compound, case, theory, remark, result
dissociation of adsorbed Mo(CH3C(O)CHC(CH2)O) into Mo* and CH3C(O)CHC(CH2)O* on Mo(321), -, r2SCAN+rVV10//rev-vdW-DF2, the same calculation in rev-vdW-DF2 missed its lab check, activation energy (Ea) relative to the adsorbed reactant state 0.78 eV
the reaction CCCC* → CCC* + C* on Ru(10-15), -, RPBE//rev-vdW-DF2, -, activation energy (Ea) relative to the adsorbed reactant state 1.07 eV
reaction Cu(vtms)* → Cu* + vtms* on Al-terminated θ-CuAl2(001), "vtms: vinyltrimethylsilane, SiC5H12", RPBE//rev-vdW-DF2, the saddle has no imaginary mode on a rigid slab; the surface itself rearranges, activation energy (Ea) relative to the adsorbed reactant state 0.56 eV
*Al(CH3)2Cl2 → *Al(CH3)2Cl + *Cl on the Al/Ir-terminated IrAl(110) facet, -, optB88-vdW//rev-vdW-DF2, the same calculation in rev-vdW-DF2 missed its lab check, activation energy (Ea) relative to the adsorbed reactant state 0.22 eV
the reaction Pt(CH3)2(Cp)* → Pt(CH3)2* + (Cp)* on Si-terminated PtSi(011) (axes b < a < c), -, rev-vdW-DF2, "this method missed its lab check; the barrier may be far too high, as the path may not begin at the reactant's lowest pose", activation energy (Ea) relative to the adsorbed reactant state 0.33 eV
surface reaction cyclo[CCCH2CHCCCH2CH](a) → CCH2CHCCCH2CHC(a) on the Ir(111) facet, -, optB88-vdW//rev-vdW-DF2, the same calculation in rev-vdW-DF2 missed its lab check, activation energy (Ea) relative to the adsorbed reactant state 1.31 eV
dissociation of adsorbed CCO into adsorbed C2 and O on O-precovered Rh(111) (7.9 O atoms per nm²), surface cell area 1.01 nm², r2SCAN+rVV10//rev-vdW-DF2, "the same calculation in rev-vdW-DF2 missed its lab check on clean surfaces' barriers; the layer rearranges into a higher form than its reference, and a lower one may exist; the search may have missed a lower arrangement of the layer; the slab's lower magnetic state isn't used", "activation energy (Ea) relative to the adsorbed reactant state 3.45 eV; Ea,rev (from separately adsorbed products) 0.94 eV; TS energy shift, covered minus clean surface, gas-referenced 1.92 eV"
the reaction Al(CH3CH(CH2)CH3)2(N(CH3)2)* → Al(CH3CH(CH2)CH3)2* + N(CH3)2* on Al-terminated Al3Ta(110), -, RPBE//rev-vdW-DF2, -, activation energy (Ea) relative to the adsorbed reactant state 0.60 eV; ETS relative to the gas-phase reactant 0.41 eV
*AlH2Cl → *AlHCl + *H on the Al/Rh-terminated RhAl(110) facet, -, RPBE//rev-vdW-DF2, an earlier saddle may be higher, activation energy (Ea) relative to the adsorbed reactant state 0.02 eV; ETS relative to the gas-phase reactant -2.57 eV
dissociation of adsorbed Nb(CH3)3Cl into adsorbed Nb(CH3)2Cl and CH3 on the Si-terminated NbSi2(10-12) surface, -, optB88-vdW//rev-vdW-DF2, "the same calculation in rev-vdW-DF2 missed its lab check; the path may rise further; the barrier may be too low, as DFT didn't follow the whole path; only an estimate, as no saddle converged", activation energy (Ea) relative to the adsorbed reactant state 0.05 eV
reaction Ti(CH3CH(CH3)O)3N* → Ti(CH3CH(CH3)O)2N* + CH3CH(CH3)O* on N/Ti-terminated TiN(100), -, rev-vdW-DF2, this method missed its lab check, activation energy (Ea) relative to the adsorbed reactant state 1.09 eV
dissociation of adsorbed MoO(OH)Cl into adsorbed MoO(OH) and Cl on Mo/N-terminated β-Mo2N(001), -, r2SCAN+rVV10//rev-vdW-DF2, the same calculation in rev-vdW-DF2 missed its lab check, activation energy (Ea) relative to the adsorbed reactant state 0.21 eV
the reaction AlHF2* → AlHF* + F* on Al-terminated Al3Ti(110), -, RPBE//rev-vdW-DF2, -, activation energy (Ea) relative to the adsorbed reactant state 0.58 eV; ETS relative to the gas-phase reactant -0.75 eV
SiOH* → OH* + Si* step on the Si-terminated Mo5Si3(110) slab, -, rev-vdW-DF2, this method missed its lab check, activation energy (Ea) relative to the adsorbed reactant state 1.06 eV
ring-opening step cyclo[C(CH)CCCHCH]* → CHC(C)CHCHC* on the Si-terminated NiSi2(111) surface, -, optB88-vdW//rev-vdW-DF2, the same calculation in rev-vdW-DF2 missed its lab check; the saddle has no imaginary mode on a rigid slab, activation energy (Ea) relative to the adsorbed reactant state 1.72 eV
"surface reaction SiBrCH3(ad) → CH3(ad) + SiBr(ad) on Si-terminated TiSi2(021) (C49 phase, axis order a < c < b)", -, r2SCAN+rVV10//rev-vdW-DF2, the same calculation in rev-vdW-DF2 missed its lab check, activation energy (Ea) relative to the adsorbed reactant state 1.33 eV
MoOI* → MoO* + I* on the Si-terminated Mo3Si(110) surface, -, r2SCAN+rVV10//rev-vdW-DF2, the same calculation in rev-vdW-DF2 missed its lab check, activation energy (Ea) relative to the adsorbed reactant state 0.69 eV
the reaction Ni(CH2CHCH2)2* → Ni(CH2CHCH2)(CH2CHCH)* + H* on Ni/Si-terminated NiSi(111), -, RPBE//rev-vdW-DF2, -, activation energy (Ea) relative to the adsorbed reactant state 1.26 eV; ETS relative to the gas-phase reactant -0.53 eV
HCOOH(ads) → COOH(ads) + H(ads) on the Ni(111) surface, -, optB88-vdW//rev-vdW-DF2, the same calculation in rev-vdW-DF2 missed its lab check, activation energy (Ea) relative to the adsorbed reactant state 0.59 eV; ETS relative to the gas-phase reactant -0.12 eV
reaction BN(C(CH3)(NCH(CH3)2))(CH(CH3)2)* → iPr-amd* + B* on Co(0001), "iPr-amd: N,N'-diisopropylacetamidinate", rev-vdW-DF2, this method missed its lab check, activation energy (Ea) relative to the adsorbed reactant state 1.69 eV
CH3C(CH3)NH* → CH3C(CH3)N* + H* on the Si-terminated TaSi2(10-12) surface, -, optB88-vdW//rev-vdW-DF2, the same calculation in rev-vdW-DF2 missed its lab check; the surface itself rearranges, activation energy (Ea) relative to the adsorbed reactant state 0.99 eV; ETS relative to the gas-phase reactant -0.80 eV
bond scission in SiH2I2* giving SiH2I* + I* on Si-terminated tetragonal MoSi2(112) after adsorption of an additional 16.9 Si atoms nm⁻², surface cell area 1.24 nm², r2SCAN+rVV10//rev-vdW-DF2, the same calculation in rev-vdW-DF2 missed its lab check on clean surfaces' barriers; the surface itself rearranges; the layer rearranges into a lower form than its reference; the layer has a lower arrangement that the search missed; counts from the reactant's rearranged layer, "activation energy (Ea) relative to the adsorbed reactant state 0.21 eV; Ea,rev (from separately adsorbed products) 1.87 eV"
CH3CH* → CH3C* + H* on the Si-terminated CoSi2(111) surface, -, RPBE//rev-vdW-DF2, -, activation energy (Ea) relative to the adsorbed reactant state 1.35 eV
reaction ScCp2Cl* → ScCp2* + Cl* on Al/Sc-terminated Al3Sc(111), -, RPBE//rev-vdW-DF2, -, activation energy (Ea) relative to the adsorbed reactant state 0.49 eV; ETS relative to the gas-phase reactant 0.32 eV
the reaction N2* → 2 N* on Ru/Si-terminated CsCl-type RuSi(110), -, r2SCAN+rVV10//rev-vdW-DF2, the same calculation in rev-vdW-DF2 missed its lab check; a much lower path may exist, activation energy (Ea) relative to the adsorbed reactant state 2.68 eV; ETS relative to the gas-phase reactant 2.09 eV
the reaction WOI* → WO* + I* on W(110), -, r2SCAN+rVV10//rev-vdW-DF2, the same calculation in rev-vdW-DF2 missed its lab check, activation energy (Ea) relative to the adsorbed reactant state 0.27 eV
elementary step SiH2I2* + * → SiH2I* + I* on tetragonal WSi2(112) with Si termination, -, RPBE//rev-vdW-DF2, "the reactant is unbound in this method, so this means little", activation energy (Ea) relative to the adsorbed reactant state 0.33 eV